compound & symmetry & functional & result \\
\hline
Sr7Mn4O13 & P21/c & r2SCAN+U shifted to the HSE06 gap & refractive index n for 589 nm light polarised at 36° to the c axis 2.01; n$_{b}$(589 nm) 2.03; principal refractive index at 589 nm (31° from a) 2.12 \\
V$_{3}$Ba$_{5}$O$_{12}$Cl & #176 & r²SCAN & effective mass of electrons 15.00 m_e \\
CoLi$_{3}$Na$_{3}$F$_{8}$ & #12 & HSE06 & computed smallest direct gap 4.97 eV \\
C14H18CuN4O14 & P-1 & r2SCAN+rVV10 & hole effective mass at 4° from [1−10] 25 m_e \\
ZnBeTe2 & Pmc21 & r2SCAN+rVV10 & ∂E$_{g}$/∂p -32.3 meV/GPa; computed dE_g/d ln V 1.81 eV; bulk modulus −V(∂P/∂V) 56.0 GPa \\
CaCoF5 & C2/c & r2SCAN+U & second-order elastic constant C$_{44}$ 34.2 GPa; second-order elastic constant C$_{55}$ 55.8 GPa; second-order elastic constant C$_{66}$ 16.6 GPa; second-order elastic constant C$_{15}$ 50.1 GPa; second-order elastic constant C$_{25}$ -20.2 GPa; second-order elastic constant C$_{35}$ -25.2 GPa \\
Co$_{16}$Y$_{4}$B$_{3}$C & #187 & r²SCAN & magnetization 0.69 T; spin polarization at the Fermi level -30 % \\
RbYSeO$_{3}$Cl$_{2}$ & #2 & r²SCAN & second-order elastic constant C$_{44}$ 5.0 GPa; second-order elastic constant C$_{55}$ 8.5 GPa; second-order elastic constant C$_{66}$ 14.1 GPa; second-order elastic constant C$_{14}$ -0.1 GPa; second-order elastic constant C$_{15}$ 2.2 GPa; second-order elastic constant C$_{16}$ 1.6 GPa \\
Li5ScSn6 & P2/m & r²SCAN & DOS(E$_{F}$) (with SOC) 0.29 per eV per atom \\
Ga$_{5}$ZnCo$_{4}$ & #123 & r²SCAN & free-carrier plasma frequency 3.80 eV; RMS Fermi velocity 5.05 ×10⁵ m/s; resistivity–mean free path product (ρλ) 18.0 ×10⁻¹⁶ Ω m²; ħω_p,min 2.13 eV; highest plasma frequency ω$_{p}$ in any direction 4.40 eV; figure of merit ρλ along the optimal transport axis 13.7 ×10⁻¹⁶ Ω m² \\
HfRuGe & P-62m & r²SCAN & electric field gradient V$_{zz}$ at Hf -7.47 ×10²¹ V/m²; asymmetry parameter η of the Hf EFG tensor 0.27; Hf quadrupolar coupling constant C$_{Q}$ (absolute value) 609 MHz; maximum hafnium nuclear quadrupole resonance (NQR) frequency 129 MHz; electric field gradient V$_{zz}$ at Ru 2.28 ×10²¹ V/m²; asymmetry parameter η of the Ru EFG tensor 0.18 \\
Y$_{6}$Sr$_{2}$BaO$_{12}$ & #174 & r²SCAN & DOS effective mass m$_{d}$* of the conduction band 1.5 m_e; effective DOS N$_{c}$ (T = 300 K) 4.8e+19 per cm³; E$_{CB2}$ − E$_{CB1}$ 1.22 eV; m$_{h}$* 7.4 m_e; valence-band density-of-states effective mass 13 m_e; effective density of states in the valence band at 300 K 1.1e+21 per cm³ \\
La2GeO4(CO3) & P-1 & r²SCAN & VB1–VB2 splitting 0.09 eV \\
Cu$_{3}$Pt$_{2}$Sc$_{4}$ & #164 & r²SCAN & second-order elastic constant C$_{11}$ 177 GPa; second-order elastic constant C$_{12}$ 97.5 GPa; second-order elastic constant C$_{13}$ 72.5 GPa; second-order elastic constant C$_{33}$ 130 GPa; second-order elastic constant C$_{44}$ 16.7 GPa; second-order elastic constant C$_{14}$ -6.3 GPa \\
NaGd2TaO6 & P21/c & r²SCAN & absolute local spin moment on Gd including SOC 6.82 μ_B \\
CsSc$_{3}$Se$_{2}$O$_{6}$F$_{6}$ & #164 & r²SCAN & cesium 5p occupation number per atom 6.0; mean energy of the filled cesium 5p states measured from the valence band edge -5.53 eV; scandium 3d occupation number per atom 1.1; mean energy of the filled scandium 3d states measured from the valence band edge -3.73 eV; selenium 4p occupation number per atom 2.1; mean energy of the filled selenium 4p states measured from the valence band edge -4.37 eV \\
AlTaTi & #62 & r²SCAN & DOS(E$_{F}$) (with SOC) 0.67 per eV per atom; E$_{coh}$ with spin-orbit coupling 5.54 eV/atom \\
Bi$_{2}$PbBaK$_{2}$ & #26 & r2SCAN+rVV10 & second-order elastic constant C$_{44}$ 9.4 GPa; second-order elastic constant C$_{55}$ 13.8 GPa; second-order elastic constant C$_{66}$ 7.8 GPa \\
KMnScS3 & Cmcm & r²SCAN & E(VB) − E(VB−1) in the spin channel of the valence-band maximum 0.00 eV \\
Y$_{4}$Sb$_{2}$Te & #122 & r2SCAN+rVV10 & absolute local spin moment on Y including SOC 0.16 μ_B; net spin magnetic moment including spin–orbit interaction 1.46 μB per formula unit \\
TaEu$_{3}$As$_{3}$O & #62 & r2SCAN+rVV10 & CIE L* 62; CIE 1976 a* coordinate 0.00; b* value -2; chroma C* 2 \\
ScSrKSi$_{2}$O$_{7}$ & #14 & r²SCAN & electron effective mass along b 2.8 m_e; conduction-band effective mass 12° off the bc-plane normal 3.2 m_e; effective mass m$_{n}$* for electrons 12° away from the c axis 3.5 m_e \\
Cr$_{3}$Ta$_{2}$B$_{4}$ & #14 & r²SCAN & cell volume per atom 10 Å³ per atom \\
AgIn & P-6m2 & r²SCAN & spectral reflectance R(λ) at 450 nm 82 %; spectral reflectance R(λ) at 550 nm 79 %; spectral reflectance R(λ) at 633 nm 79 %; spectral reflectance R(λ) at 650 nm 79 % \\
Sc8As3PS4 & R-3m & r²SCAN & cell volume per atom 19 Å³ per atom \\
CdNaBr$_{3}$ & #148 & r²SCAN & r2SCAN E$_{g}$ w/o SOC 3.64 eV \\
BaTa2O3(AsO4)2 & R-3m & r²SCAN & shear elastic modulus 50.5 GPa; Young modulus 126 GPa; Poisson's ratio σ 0.25; volumetric mass density 5.51 g/cm^3; bulk modulus −V(∂P/∂V) 75.9 GPa; Ranganathan–Ostoja-Starzewski anisotropy index 0.72 \\
manganostibite (Mn$_{7}$SbO$_{12}$As) & - & HSE06 & computed smallest direct gap 2.09 eV; bandgap calculated with spin–orbit coupling (SOC) 2.08 eV \\
WNiCs$_{2}$S$_{4}$ & #70 & r2SCAN+rVV10 & W–S nearest-neighbor distance 2.23 Å; Ni–S nearest-neighbor distance 2.24 Å; Cs–S nearest-neighbor distance 3.52 Å \\
CdNa$_{6}$O$_{4}$ & #137 & r²SCAN & electric field gradient V$_{zz}$ at Cd 7.01 ×10²¹ V/m²; asymmetry parameter η of the Cd EFG tensor 0.00; electric field gradient V$_{zz}$ at O 4.23 ×10²¹ V/m²; asymmetry parameter η of the O EFG tensor 0.07; O quadrupolar coupling constant C$_{Q}$ (absolute value) 2.62 MHz; maximum oxygen nuclear quadrupole resonance (NQR) frequency 0.785 MHz \\
Pd$_{9}$NbMg$_{2}$ & #123 & r²SCAN & D(E$_{F}$) 0.64 per eV per atom \\
GeF$_{2}$ & #15 & r2SCAN+rVV10 shifted to the HSE06 gap & refractive index in the long-wavelength limit 1.73; electronic part of the relative permittivity (ε$_{el}$) 2.99; index of refraction n for 589 nm light 1.76; Δn(λ → ∞) 0.100; optical anisotropy Δn (589 nm) 0.117; Abbe number 30 \\